Simulation summary

r2SCAN+rVV10 gives Ta(NMe2)5 adsorbed on 4H-SiC(0001), with one OH on each top Si atom (1.02 intact molecules per nm²) (remark: an idealized termination) a net Bader charge on the adsorbate of 0.03 e and a vacuum level shift on adsorption of -0.30 eV.